First-principles data

* SrWF6 (space group R-3m): r²SCAN volume 13.6 Å^3/atom
* CuCd2ScTe4 (space group I-42m): GGA-PBEsol volume 31.5 Å^3/atom